## polar o-Hf0.5Zr0.5O2 co-doped with cation-site La (3.12%) and anion-site F (1.56%), stress-free, one quasi-random Zr16Hf15LaO63F cell, uniform polarization reversal with oxygen crossing the cation planes, through Pbcm
r2SCAN+rVV10 results
saddle-point volume per cation site: 33.14 Å3
calculated VBM–CBM gap (at the transition state): 4.57 eV

## reactant complex of the gas-phase abstraction Cu(Me-amd) + H → Cu(CH3NC(CH3)NCH2) + H2, doublet; Me-amd: N,N'-dimethylacetamidinate
PW6B95-D3(BJ)//ωB97X-D3(BJ) results
remark: not checked against measurements
enthalpy relative to the separated reactants at 298 K: -186.3 kJ/mol

## interstitial sulfur impurity just beneath the (110) face of tantalum, 1.6 S atoms/nm², most stable site up to 2.15 Å deep
r2SCAN+rVV10 on rescaled rev-vdW-DF2 geometries results
remark: the same calculation in rev-vdW-DF2 missed its lab check on pure metals; a host atom moved far off its site
reaction energy for H2S(g) → S(absorbed) + H2(g) (negative if exothermic): -0.59 eV
energy relative to adsorbed S: 3.09 eV

## individual bismuth atom adsorbed on Si(111) whose outermost atoms are each terminated by one fluorine atom
r2SCAN+rVV10 results
remark: this method missed its lab check on metal adatoms; an idealized termination; one such structure, met by chance
free-atom-referenced adsorption energy once the atom has entered or restructured the surface: -0.558 eV

## Si2H6 on Co/Si-terminated CoSi(100) + 1.3 iPr-amd/nm² precoverage, 1.56 nm² cell, iPr-amd: N,N'-diisopropylacetamidinate
RPBE//rev-vdW-DF2 results
remark: the same calculation in rev-vdW-DF2 missed its lab check on clean surfaces; it may split as it lands; an adsorbed state may be short-lived; the clean surface's cell may differ in width
change in adsorbate binding energy from the clean surface (positive = weakened, negative = strengthened): 0.62 eV

## extra O atom at an interstitial site near the amorphous HfO2/amorphous InGaZnO4 interface, 1.6 Å into the amorphous InGaZnO4 from interface 1, bonded to 1 In + 1 O + 1 Zn at charge 0, bonded to 1 Hf + 1 In + 1 Zn at charge -2
HSE06 results
remark: one site in one model
net spin polarization N↑ − N↓ in charge state 0: 0.00 μ_B
shortest bond length of the O atom, to O, charge state 0: 1.473 Å
IAO charge of the O atom, charge state 0: -0.56 e

## reaction SiH3CH3* → CH3* + SiH3* on Si-terminated IrSi(011) (axes b < a < c) precovered with 5.1 F per nm², 1.57 nm² cell
harmonic transition-state theory on RPBE//rev-vdW-DF2 results
remark: the barrier may be too high, as the path starts above the reactants' lowest state; the surface itself rearranges; the layer rearranges into a higher form than its reference, and a lower one may exist
log10(k_rev/s⁻¹) at 300 °C, per site at unit coverages: -17.1
log10 of the reactive sticking coefficient at 300 °C, neglecting site blocking by the layer: -32.8

## monoclinic ZrO2 (P21/c), Ta on Zr's site next to a vacancy of O, charge -1, on the O site with 4 Zr at 2.15 to 2.27 Å, atom: Ta with 6 O at 2.01 to 2.22 Å, part of the defect
PBEsol ΔSCF on r2SCAN geometries results
remark: such values missed their lab check, which had only other elements; the frozen core may make Ta's shifts 10 to 20% too large; less sure, as charge may have moved towards the hole
Ta 4f binding energy minus that of tantalum substituting for zirconium in charge state +1: -2.69 eV